According to hybrid DFT (HSE06), a La(Zr) center in m-ZrO2 (charge +2, spin 3/2, about C1 symmetry, nucleus: O with 1 O at 2.10 Å and 4 Zr at 2.22 to 2.45 Å, 8.09 Å from the atom with the most spin) (remark: a lower, rearranged state exists) has a p-orbital spin population in the atom's PAW sphere of 0.391 electrons.

According to hybrid DFT (HSE06), the La(Al)-Va(O) complex in corundum (Al2O3) (charge +1, spin 1/2, about C1 symmetry, nucleus: O with 4 Al at 1.87 to 1.98 Å, 3.3 Å from the atom with the most spin) has a p-orbital spin population in the atom's PAW sphere of 0.028 electrons.

At the hybrid DFT (HSE06) level, the Al(Hf)-In(Hf) complex in baddeleyite-type HfO2 (charge -1, spin 1/2, about C1 symmetry, nucleus: O with 1 Al at 1.87 Å and 1 Hf at 2.13 Å, with the most spin) (remark: this charge is never the stable one) shows a p-orbital spin population in the atom's PAW sphere of 0.500 electrons.

At the hybrid DFT (HSE06) level, S on O's site in β-Ga2O3 (C2/m) (charge +3, spin 1/2, on the O site with 3 Ga at a mean 1.91 Å, about C1 symmetry, nucleus: O with 3 Ga at 1.86 to 1.98 Å, 2.7 Å from the atom with the most spin) (remark: this charge is never the stable one) shows a p-orbital spin population in the atom's PAW sphere of 0.060 electrons.